With r²SCAN+rVV10, we obtain for the reaction Ru(EtCp)2 → C14H17Ru* + H* (by C-H scission; Ru(EtCp)2 = bis(ethylcyclopentadienyl)ruthenium) at a full inhibitor layer of butanethiol (bound by BuSH → C4H9S* + ½ H2; 6.1 per nm²), less one molecule per cell, on Cu (111), bare (1.48 nm² of surface per supercell) (remark: an unconfirmed saddle) an atoms-in-molecules (AIM) charge of the reacting Cu atom at the transition state of 0.19 e, an atoms-in-molecules (AIM) charge of the reacting C atom at the transition state of -0.19 e and an atoms-in-molecules (AIM) charge of the reacting H atom at the transition state of -0.13 e.